First-principles data

[r2SCAN] indium gallium oxide (amorphous, 2 In per 1 Ga), O atom (bonded to 3 In; 2.82 Å from the defect) at an O vacancy (charge 0; the missing O was bonded to 2 In and 1 Ga; nearest metals In at 1.7 Å, Ga at 1.9 Å, In at 2.4 Å, In at 3.4 Å and In at 3.4 Å) (remark: such values missed their lab check; a learned potential made the glass; it may ionize in a larger cell): NQCC C_Q for ¹⁷O = 4.99 MHz, asymmetry parameter η of the electric field gradient tensor = 0.46